Simulation summary

Compound	Symmetry	Method	Average bond length from Zn to its 9 closest atoms [angstrom]
Bi2Zr2ZnMg	No. 74	DFT-r2SCAN	3.046